{"formula": "Na3N", "sg": "Pm-3m", "xc": "DFT (PBEsol)", "minimum optical phonon frequency ω_min at the Γ point (imaginary modes negative) [cm⁻¹]": 96.72}
{"formula": "AsGa5InSb5", "sg": "P3m1", "xc": "DFT (PBEsol)", "elastic stiffness coefficient c44 [GPa]": 25.63, "Poisson's ratio (Voigt–Reuss–Hill average)": 0.266, "empirical-model Hv [GPa]": 4.266, "speed of sound (longitudinal, polycrystalline) [km/s]": 3.990, "transverse elastic wave velocity in the polycrystal [km/s]": 2.253, "Debye temperature from elastic constants [K]": 244.2}
{"formula": "AsS3Zn", "sg": "C2/m", "case": "+1.5% biaxial strain in the (001) plane", "xc": "HSE06+D3", "longest Zn bond length in the first coordination shell [Å]": 2.604, "relative change in the (001) interplanar spacing [%]": -0.614}
{"formula": "BaC3Ca2N6", "sg": "C2/m", "xc": "DFT (LDA)", "enthalpy of mixing ΔH_mix from the R-3m end members CaCN2 and BaCN2 [meV atom⁻¹]": 11.93}
{"formula": "Al4HgSSb4", "sg": "R3m", "xc": "hybrid DFT (HSE06)", "calculated minimum direct band gap [eV]": 1.001, "harmonic average of the effective mass of holes over crystal directions [m_0]": 0.210}
{"formula": "Mg2SiO4", "sg": "Cmc21", "case": "at 5 GPa", "experimental value": "Mg2SiO4 (forsterite, olivine, Pnma) at ambient pressure: band gap 8.8 eV (approximate)", "xc": "hybrid DFT (HSE06)", "calculated minimum direct band gap [eV]": 7.074}
{"formula": "ordered Si0.5Ge0.5", "sg": "P-6m2", "case": "at 3 GPa", "xc": "DFT (r2SCAN)", "mean atomic volume [Å³ per atom]": 20.6}
{"formula": "Ge3Si11", "sg": "R3m", "xc": "AM05", "remark": "doubtful: it includes the strain energy of another functional's geometry", "E_form [eV per atom]": 0.02}